{"compound": "interstitial O near the interfaces of ZrO₂ over SiO₂ on Si(001)", "system": "3.2 Å into the amorphous ZrO2 from interface 3, the second interface of SiO2 with ZrO2, bonded to 3 Zr at charge -2, Fermi level at the VBM of Si, against O2 molecules", "method": "HSE06", "remark": "one site in one model; not converged with the cell's size; not checked against measurements", "ΔEf, charge state -2 [eV]": -2.61}
{"compound": "electron-attachment-induced cleavage of vapor-phase IrO₃ into neutral IrO₂ and the atomic oxygen anion", "method": "r2SCAN-D4//ωB97X-D3(BJ)", "remark": "not checked against measurements", "0 K thermochemical limit for the reaction [eV]": 3.57}
{"compound": "gaseous PO", "system": "name: phosphorus monoxide", "method": "ωB97M-V//ωB97X-D3(BJ)", "remark": "not checked against measurements", "IE_v [eV]": 8.40, "ionization energy (adiabatic) [eV]": 8.30, "E(neutral) − E(anion) with both at the neutral equilibrium geometry [eV]": 0.94, "adiabatic electron affinity Eea [eV]": 1.05, "E(neutral) − E(anion) at the anion's equilibrium geometry [eV]": 1.15}
{"compound": "TiN(100) (clean surface)", "system": "reaction TiI4 → TiI3* + I*, 1.16 nm² cell", "method": "r2SCAN+rVV10", "QTAIM charge of the reacting I atom at the transition state [e]": -0.62}
{"compound": "gas-phase dissociative electron attachment e⁻ + SbEtCl2 → SbEtCl⁻ + Cl", "method": "PBE0-D3(BJ)//ωB97X-D3(BJ)", "remark": "not checked against measurements", "0 K thermochemical limit for the reaction [eV]": 2.11}
{"compound": "CH₄* → CH₃* + H* on Co(0001)", "method": "harmonic transition-state theory on RPBE//rev-vdW-DF2", "decadic logarithm of the forward rate coefficient in s⁻¹ at 200 °C": -1.1, "decadic logarithm of the forward rate coefficient in s⁻¹ at 300 °C": 1.0, "decadic logarithm of the forward rate coefficient in s⁻¹ at 400 °C": 2.5, "log10 of the reverse reaction rate per site in s⁻¹ at unit coverages and 300 °C": 6.2, "log10 of the reactive sticking probability at 300 °C": -12.1}
{"compound": "cubic RuSi", "space_group": "Pm-3m", "system": "interstitial chlorine atom, most stable site, Cl next to 2 Si and 4 Ru, Cl taken from HCl with release of H2", "method": "r2SCAN+rVV10 on rescaled r2SCAN geometries", "remark": "not checked against measurements; the small cell strains the interstitial, raising its energy", "dissolution energy neglecting zero-point vibrations [eV]": 9.77, "energy of solution corrected for zero-point vibrations using r2SCAN frequencies [eV]": 9.78}
{"compound": "a-In-Ga-O (cation ratio In:Ga = 1:5)", "system": "Ga atom (bonded to 4 O; 3.22 Å from the defect) at interstitial H (charge -1; as H on metal; nearest metals Ga at 1.7 Å, In at 2.0 Å, Ga at 3.1 Å, Ga at 3.2 Å and Ga at 3.2 Å)", "method": "HSE06 on r2SCAN geometries", "remark": "such values missed their lab check; a learned potential made the glass; usually not the lowest form at this charge; includes a lasting rearrangement of the glass", "gallium-71 quadrupolar coupling C_Q [MHz]": 15.2}
{"compound": "cubic Ru", "space_group": "Fm-3m", "system": "Cu on Ru's site at the intrinsic stacking fault on (111)", "method": "r2SCAN (VASP)", "relaxation volume far from the fault [Å^3]": -1.2}
{"compound": "substitutional Cu at the Si site 1.4 Å below the Si-terminated (011) surface of MnP-type RhSi", "system": "axes b < a < c", "method": "rev-vdW-DF2", "z(Cu) − z(top atoms of clean surface) [angstrom]": -1.46, "Cu off-centering distance [angstrom]": 0.08, "shortest Cu–Si distance [angstrom]": 2.39, "shortest Cu–Rh distance [angstrom]": 2.51, "Bader effective charge of Cu [e]": 0.03, "maximum host-atom displacement [angstrom]": 0.18}
{"compound": "Si-I", "system": "zinc on a lattice site paired with indium on a lattice site, charge -1, atom: Si with 1 Zn at 2.32 Å and 3 Si at 2.33 to 2.36 Å, 2.3 Å from the defect", "method": "r2SCAN ΔSCF", "remark": "such values missed their lab check; one k-point can split like atoms by about 0.3 eV; the frozen core may make Si's shifts 10 to 20% too large", "ΔBE(Si 2p) vs. defect-free bulk [eV]": -0.86, "Si 2p initial-state CLS vs. defect-free bulk [eV]": -0.81, "screening contribution to the Si 2p binding-energy shift with respect to the pristine crystal [eV]": -0.05}
{"compound": "dissociation of SiHOCH(CH₂N(CH₃)₂)(CH₃)* into dmap* and SiH* on the Ni-terminated δ-Ni₂Si(100) surface (axes b < a < c)", "system": "dmap: 1-dimethylamino-2-propoxide", "method": "RPBE//rev-vdW-DF2", "remark": "not checked against measurements", "ΔEr (each adsorbed species calculated separately) [eV]": 0.19}